formula	symmetry	case	theory	mean nearest-neighbor separation [Å]	slab thickness between the outermost nuclei [Å]	minimum nearest-neighbour distance [Å]
Ge2SiC (11-20) surface	P3m1	slab thickness = 3.6 Å	GGA-PBE	1.998	2.811	1.867
cadmium(II) telluride (110) surface	-	slab thickness = 7.0 Å	GGA-PBE	2.808	5.027	2.794
CSi3 (11-20) surface	R3m	slab thickness = 5.0 Å	GGA-PBEsol	1.982	4.492	1.811
Ga3As2Sb (100) surface	I-4m2	slab thickness = 8.2 Å	GGA-PBEsol	2.487	6.807	2.435